Crystal & Symmetry & Theory & Result \\
\hline
orthorhombic RbSrGa(PO4)2 & C222 & HSE06 hybrid DFT & calculated least direct gap 5.95 eV \\
(0 0 1) tetragonal ZrSb2 surface & P4/nmm & r2SCAN meta-GGA & work function 5.04 eV \\